First-principles data

alpha-cristobalite GeO2 (space group P41212), (001) surface, 5.4 Å film by PBEsol -> electron affinity 5.90 eV
TiSnS$_4$, nanosheet by revPBE -> electron affinity 6.16 eV
WZ aluminum arsenide (10-10) surface, 7.0 Å thick by LDA -> electron affinity 4.03 eV [experiment: AlAs (F-43m): electron affinity 3.5 eV (approximate value)]
ordered GaP$_{0.5}$As$_{0.5}$ (100) surface (space group C2/m, monoclinic), 13.1 Å thick by HSE06@PBE -> electron affinity 4.11 eV